Cu2ReBr6, atomically thin sheet | DFT-r2SCAN | IP: 5.88 eV
ZrSSe, sheet | DFT (LDA) (remark: doubtful) | IP: 5.86 eV